Calculated properties

Ca4SbNTe (Cmcm)
functional: r2SCAN+rVV10 shifted to the HSE06 gap
refractive index at long wavelengths: 2.65
electronic permittivity: 7.02
refractive index at 589 nm: 3.01
birefringence at long wavelengths: 0.063
birefringence at 589 nm: 0.109
onset of direct absorption at 1 per μm: 1.77 eV

AgKRbP (P21/m)
functional: r2SCAN+rVV10 shifted to the HSE06 gap
refractive index at long wavelengths: 2.49
electronic permittivity: 6.22
refractive index at 589 nm: 3.05
birefringence at long wavelengths: 0.416
birefringence at 589 nm: 1.001
onset of direct absorption at 1 per μm: 2.15 eV

Ag3MnI6O18 (P-1)
functional: r2SCAN shifted to the HSE06 gap
refractive index at long wavelengths: 2.13
electronic permittivity: 4.53
refractive index at 589 nm: 2.22
birefringence at long wavelengths: 0.160
birefringence at 589 nm: 0.225
onset of direct absorption at 1 per μm: 2.59 eV

SnTa2O6 (C2/c)
functional: r2SCAN shifted to the HSE06 gap
refractive index at long wavelengths: 2.30
electronic permittivity: 5.31
refractive index at 589 nm: 2.41
birefringence at long wavelengths: 0.146
birefringence at 589 nm: 0.182
Abbe number: 15
measured: refractive index 2.499 (at 589 nm, greatest principal value)

C16H18O6 (P-1)
functional: r2SCAN+rVV10 shifted to the HSE06 gap
refractive index at long wavelengths: 1.82
electronic permittivity: 3.32
refractive index at 589 nm: 1.94
birefringence at long wavelengths: 0.617
birefringence at 589 nm: 0.844
onset of direct absorption at 1 per μm: 3.27 eV

NpCd2CuO6 (C2/m)
functional: r2SCAN shifted to the HSE06 gap
refractive index at long wavelengths: 2.23
electronic permittivity: 4.99
refractive index at 589 nm: 2.35
birefringence at long wavelengths: 0.136
birefringence at 589 nm: 0.199
Abbe number: 11

rock salt holmium mononitride
functional: r2SCAN shifted to the HSE06 gap
remark: 4f levels left out
refractive index at long wavelengths: 2.99
electronic permittivity: 8.94
refractive index at 589 nm: 2.98
onset of direct absorption at 1 per μm: 1.36 eV
calculated onset above band gap: 0.47 eV
onset of direct absorption at 10 per μm: 1.50 eV

MnZn2Cl6 (C2/c)
functional: r2SCAN+U+rVV10 shifted to the HSE06 gap
refractive index at long wavelengths: 1.80
electronic permittivity: 3.25
refractive index at 589 nm: 1.83
birefringence at long wavelengths: 0.007
birefringence at 589 nm: 0.006
Abbe number: 40

V3CaO8 (C2/m)
functional: r2SCAN+U shifted to the HSE06 gap
refractive index at long wavelengths: 2.09
electronic permittivity: 4.37
refractive index at 589 nm: 2.17
birefringence at long wavelengths: 0.067
birefringence at 589 nm: 0.091
onset of direct absorption at 1 per μm: 3.12 eV

NiCaOTe (P21/m)
functional: r2SCAN shifted to the HSE06 gap
refractive index at long wavelengths: 3.53
electronic permittivity: 12.4
refractive index at 589 nm: 3.93
birefringence at long wavelengths: 1.375
birefringence at 589 nm: 0.924
onset of direct absorption at 1 per μm: 1.54 eV

PtZnTeO6 (P42nm)
functional: r2SCAN shifted to the HSE06 gap
refractive index at long wavelengths: 2.36
electronic permittivity: 5.58
refractive index at 589 nm: 2.49
birefringence at long wavelengths: 0.211
birefringence at 589 nm: 0.235
onset of direct absorption at 1 per μm: 3.03 eV

CuCsS (Cmcm)
functional: r2SCAN+rVV10 shifted to the HSE06 gap
refractive index at long wavelengths: 2.01
electronic permittivity: 4.03
refractive index at 589 nm: 2.16
birefringence at long wavelengths: 0.358
birefringence at 589 nm: 0.587
onset of direct absorption at 1 per μm: 2.62 eV